## Tl₃In₂Cl₂Br₃ [Cm]
PBEsol results
remark: doubtful: the cell and its end members may not have kept one structure
energy of mixing from Tl5Cl2Br3 and In5Cl2Br3 in the C2/m structure: 0.231 meV/atom